Calculated properties

formula	system	theory	remark	result
hydrogenated amorphous SiCN with 39 atomic percent hydrogen (simulated as Si36N22C28H54)	reaction Si-N + CH3OH → Si-OCH3 + H-N of one molecule with one Si-N bond, one bond picked for low ETS, r = 1.77 Å, attacked Si coordination: 2 N + 2 C, leaving N coordination: 1 H + 2 Si at 116°/118° to the bond	r2SCAN on r2SCAN+rVV10 geometries	the same calculation in r2SCAN+rVV10 missed its lab check on reaction energies; the glass is a bond-switching model; the attacked bond doesn't fully break	reaction energy relative to the gas-phase molecule and the pristine glass (negative = exothermic) -0.45 eV
dissociation of gaseous Bi(OH)2 into Bi(OH) and OH	-	B2GP-PLYP-D3(BJ)//ωB97X-D3(BJ)	not checked against measurements	bond cleavage energy at 0 K 2.72 eV
(101) surface of α-cristobalite SiO2 with a single-silanol density of 4.9 nm⁻²	etch step (*O)Si(CH3)3 + HF(g) + NH3(g) → *OH + NH3(g) + SiF(CH3)3(g) (HF breaking the last Si-O back bond, with NH3 as the proton's relay), simulation box with 1.63 nm² in-plane area	r2SCAN+rVV10	-	E_coads(with ZPE) − E_coads(without ZPE) for both molecules before reaction 0.20 eV
a C dangling bond (backed by three Si) near the interface of SiO2 on the polar faces of 4H-SiC	0.8 Å into the 4H-SiC from interface 2, the C face, (000-1), of 4H-SiC against SiO2, total charge +1, reaction: among the atoms of C-H + H in a bond of the channel, a step that breaks C-H and Si-H and forms C-H and C-Si	r²SCAN	one path at one site in one model; a more direct path may be much lower; the reactants have a lower arrangement; the products have a lower arrangement; only H's modes are counted; the same calculation in HSE06 missed its lab check	ΔZPE of the forward barrier for H -0.121 eV; ZPE correction to the forward barrier (D) -0.086 eV; ZPE correction to the reverse activation energy (H) -0.100 eV; zero-point energy correction to the reverse barrier for deuterium -0.071 eV; change in reaction energy due to zero-point energy, for hydrogen -0.021 eV; reaction ZPE change, products minus reactants, with D -0.015 eV
wurtzite ZnO alloyed with Sr at 16.7% of the cation sites	zero stress, one Zn40Sr8O48 SQS supercell, best unconstrained minimum-energy path found for switching 48 f.u.	HSE06 on r2SCAN+rVV10 geometries	-	calculated bandgap (at the transition state) 2.80 eV
amorphous SiBCN with 8% H (modelled as Si28B24N54C8H10)	reaction B-C + HF → B-F + H-C of one molecule with one B-C bond, at one 1.61 Å bond picked as typical, with the attacked B bonded to 2 N and 1 C, and the leaving C to 1 B and 3 Si at angles of 102°, 110° and 132° to the bond	rev-vdW-DF2 on r2SCAN+rVV10 geometries	not checked against measurements; the glass is a bond-switching model; this glass's gap and easiest reactions may be those of defects	reactant complex energy with respect to the isolated molecule and the empty glass -0.67 eV
two-atom system of uncharged F and Ar in free space	lowest electronic state found, relative to the separated-atom limit	scalar-relativistic r2SCAN	not checked against measurements	interaction energy ΔE_int at 0.8 Å 82.26 eV; interaction energy ΔE_int at 0.9 Å 48.80 eV; interaction energy ΔE_int at 1 Å 30.04 eV; interaction energy ΔE_int at 1.1 Å 19.28 eV; interaction energy ΔE_int at 1.2 Å 12.85 eV; interaction energy ΔE_int at 1.3 Å 8.726 eV
polar Pca2₁ phase of ZrO2 with 3.12 cat.% Ga and 3.12 cat.% Nb	no applied stress, Zr30GaNbO64 quasirandom supercell (one configuration), homogeneous reversal via polar-spacer layer interchange	r²SCAN	not checked against measurements	energy of the switched state relative to the initial state, with the dopant sites unchanged -1.1 meV per formula unit; switched charge density along c divided by two (Ps) 48.6 μC cm⁻²
peroxide defect formed by hole self-trapping (charge state +2) in amorphous In-Ga-Zn-O (In:Ga:Zn = 2:1:1)	on atoms at most a few Å from an O site at the VB maximum, starting bond distances to Ga/Zn/Zn = 1.84/1.87/1.89 Å	HSE06	a learned potential made the glass; not checked against measurements, and a related check on crystals missed; one site in one model	transition level ε(+2/0) measured down from the CBM 1.28 eV; transition level ε(+2/0) measured from the VBM 0.84 eV
two-atom system of uncharged Ar and Ta in free space	lowest-lying state found, central collision (b = 0), energy in the centre-of-mass frame	scalar-relativistic MP2	not checked against measurements	r_min(E = 300 eV) 0.832 Å; r_min(E = 1000 eV) 0.594 Å; r_min(E = 3000 eV) 0.4221 Å
bare Ir(111)	surface Ir atom (bonded to H and 9 Ir; level with the adsorbate-free surface's top heavy atom; one of 3 alike) beside the adsorbed product of the step Ru(EtCp)2 → C14H17Ru* + H* (Ru(EtCp)2 dissociates at a C-H bond of an ethyl's CH3), coverage 0.98 per nm²	RPBE ΔSCF on r2SCAN+rVV10 geometries	its lab check passed, but had no case like this; the product may have lower forms	binding energy of the Ir 4f7/2 photoemission line (zero at the Fermi level, calibrated using one measured line) 60.32 eV; Ir 4f7/2 BE shift from the substrate signal -0.49 eV
first transition state in the aqueous cleavage of the Si-N bond of Si(NHSiH3)3-NH2 (a cluster model of silicon nitride) by two HF	3 further explicit waters, etchant at 1 mol/L, its parts already together, associative path; at this point: Si-F forms	B3LYP-D4/C-PCM	-	length of the Si–N bond to the leaving group 1.863 Å; magnitude of the imaginary vibrational frequency 98 cm⁻¹; bond-forming Si–F distance 2.311 Å; angle between the incoming and leaving groups at the reaction center 75 °